With WC, we obtain for HfNbCPb (space group P-3m1, #164) a density of states within about 0.2 eV of the Fermi level of 0.407 states/eV per atom.

With PBEsol+SOC, we obtain for V2Ta2Mo3 (space group C2/m, #12) (cell parameters taken from V2W2Mo3) a density of states within about 0.2 eV of the Fermi level of 0.781 states/eV per atom.

With PBEsol, we obtain for TiNb2Al (space group P4_2/mmc, #131) a density of states within about 0.2 eV of the Fermi level of 1.318 states/eV per atom.

Calculations on SrNiRuGe2 (space group I-4m2, #119) with WC yield a density of states within about 0.2 eV of the Fermi level of 0.379 states/eV per atom.

With r2SCAN, we obtain for RhSn2 (space group Fm-3m, #225) a density of states within about 0.2 eV of the Fermi level of 0.365 states/eV per atom, a mean Fermi velocity of 8.880 10⁵ m/s and an energy relative to the Fddd structure of -101.3 meV/atom.

Calculations on Sc2In2C (space group R-3m, #166) with v2-sregTM yield a density of states within about 0.2 eV of the Fermi level of 0.510 states/eV per atom.

Calculations on In3As2Sb (space group P-3m1) (-1.2% uniaxial strain along [0001]) with r2SCAN yield a density of states within about 0.2 eV of the Fermi level of 0.442 states/eV per atom, an energy relative to the unstrained cell of 0.854 meV/atom and a uniaxial stress, positive in tension of -0.747 GPa.

With TPSS, we obtain for IrCu4Ag (space group P3m1, #156) a density of states within about 0.2 eV of the Fermi level of 0.530 states/eV per atom.

With MS1, we obtain for Hf4MoIr3 (space group I4/mmm, #139) a density of states within about 0.2 eV of the Fermi level of 0.359 states/eV per atom.

With r2SCAN+rVV10, we obtain for Cr2Pd3Pt5 (space group Pm, #6) (ISPIN = 1) a density of states within about 0.2 eV of the Fermi level of 1.089 states/eV per atom and an energy relative to the ferromagnetic start of 799.2 meV per Cr atom.

Calculations on TaPd (space group P4/nmm, #129) (-1% uniaxial strain parallel to [100]) with MS-PBEl yield a density of states within about 0.2 eV of the Fermi level of 0.506 states/eV per atom, a mean Fermi velocity of 4.765 10⁵ m/s, an energy relative to the unstrained cell of 0.650 meV/atom and a uniaxial stress, positive in tension of -1.133 GPa.

With PBEsol, we obtain for Pd2AuTe6 (space group P-31m, #162) (biaxially strained by +2.4% in the (0001) plane) a density of states within about 0.2 eV of the Fermi level of 0.522 states/eV per atom, an energy relative to the unstrained cell of 9.631 meV/atom and a mean in-plane stress, positive in tension of 2.660 GPa.

With HSE06, we obtain for Na2Hg2CaBi2 (space group R-3m, #166) (+2% biaxial strain in (0001), no Poisson relaxation) a density of states within about 0.2 eV of the Fermi level of 0.291 states/eV per atom, an energy relative to the unstrained cell of 5.778 meV/atom and a mean in-plane stress, positive in tension of 1.451 GPa.

Calculations on Hf4Nb4Mo (space group I4/mmm, #139) (+1.2% uniaxial strain parallel to [100]) with PBEsol yield a density of states within about 0.2 eV of the Fermi level of 1.458 states/eV per atom, an energy relative to the unstrained cell of 1.132 meV/atom and a uniaxial stress, positive in tension of 1.786 GPa.

With r2SCAN, we obtain for BaRu2GeP (space group I4mm, #107) a density of states within about 0.2 eV of the Fermi level of 0.428 states/eV per atom, a shear modulus (Hill average) of 47.84 GPa, a Young's modulus (Hill average) of 119.2 GPa, an elastic constant C11 of 175.2 GPa, an elastic constant C12 of 76.96 GPa and an elastic constant C13 of 53.14 GPa.

Calculations on SrNi2P2 (space group I4/mmm, #139) (biaxially strained by +2.4% in the (110) plane) with WC yield a density of states within about 0.2 eV of the Fermi level of 0.651 states/eV per atom.

Calculations on Pt5Ru (space group Cmmm, #65) with r2SCAN yield a density of states within about 0.2 eV of the Fermi level of 1.501 states/eV per atom.

Calculations on ordered Ga2S0.5Se1.5Te (space group R3m, #160) with TASK yield a density of states within about 0.2 eV of the Fermi level of 0.210 states/eV per atom.

With PBEsol, we obtain for Ti5NbC2 (space group Pm) a density of states within about 0.2 eV of the Fermi level of 0.751 states/eV per atom.

With HSE06, we obtain for BaCuSO (space group Pmmm, #47) (+1.5% uniaxial strain parallel to [001]) a density of states within about 0.2 eV of the Fermi level of 0.220 states/eV per atom, a mean Fermi velocity of 6.784 10⁵ m/s, an energy relative to the unstrained cell of 0.658 meV/atom and a uniaxial stress, positive in tension of 0.715 GPa.

Calculations on MoRu2Ni (space group P4/mmm, #123) (+1.6% uniaxial strain parallel to [100]) with r2SCAN yield a density of states within about 0.2 eV of the Fermi level of 0.621 states/eV per atom, a mean Fermi velocity of 4.852 10⁵ m/s, an energy relative to the unstrained cell of 3.231 meV/atom and a uniaxial stress, positive in tension of 4.891 GPa.

With HSE06, we obtain for Y3Co2In3 (space group P-62m, #189) a density of states within about 0.2 eV of the Fermi level of 0.473 states/eV per atom.

With r2SCAN, we obtain for MoCu3 (space group P6_3/mmc, #194) (cell parameters taken from MoCo3) a density of states within about 0.2 eV of the Fermi level of 0.705 states/eV per atom.

Calculations on molybdenum trioxide (space group P6/mmm, #191) with r2SCAN yield a density of states within about 0.2 eV of the Fermi level of 0.158 states/eV per atom and a mean Fermi velocity of 5.998 10⁵ m/s.

Calculations on Ti2NbSiGe5 (space group C2) with SCAN+rVV10 yield a density of states within about 0.2 eV of the Fermi level of 0.320 states/eV per atom.

Calculations on ScPdSn (space group P-62m, #189) (-1% uniaxial strain parallel to [0001]) with PBEsol yield a density of states within about 0.2 eV of the Fermi level of 0.369 states/eV per atom, an energy relative to the unstrained cell of 0.519 meV/atom and a uniaxial stress, positive in tension of -0.730 GPa.

With optB88-vdW, we obtain for CaMn2C2 (space group Fddd, #70) (ferromagnetic order) a density of states within about 0.2 eV of the Fermi level of 0.680 states/eV per atom, a spin polarisation near the Fermi level of -53.58 % and a largest spin moment on one atom of 0.818 μB.

With PBEsol, we obtain for Fe3Se (space group Cmcm, #63) a density of states within about 0.2 eV of the Fermi level of 0.892 states/eV per atom, a spin polarisation near the Fermi level of -20.21 %, a shear modulus (Hill average) of 56.91 GPa, a Young's modulus (Hill average) of 151.2 GPa, a largest spin moment on one atom of 2.701 μB and a Poisson's ratio (Hill average) of 0.329.

Calculations on MgVCo4Ga2 (space group P4/mmm, #123) with PBEsol yield a density of states within about 0.2 eV of the Fermi level of 0.819 states/eV per atom, a spin polarisation near the Fermi level of 40.89 % and a largest spin moment on one atom of 0.242 μB.

With PBEsol, we obtain for Ta3C (space group Cmcm, #63) (cell parameters taken from V3C) a density of states within about 0.2 eV of the Fermi level of 0.412 states/eV per atom.

Measurements on Mn3Pt (Cu3Au type, Pm-3m) find an ordered moment of 3 μB (for Mn, 77 K, atomically ordered). Calculations on Mn3Pt (space group Pm-3n, #223) with PBEsol+SOC yield a density of states within about 0.2 eV of the Fermi level of 1.758 states/eV per atom, a largest spin moment on one atom of 3.141 μB and a largest orbital moment on one atom, in size of 0.040 μB.

With rVV10, we obtain for Ir2CoNiAl4 (space group P4mm) a density of states within about 0.2 eV of the Fermi level of 0.327 states/eV per atom, a spin polarisation near the Fermi level of 25.73 % and a largest spin moment on one atom of 0.568 μB.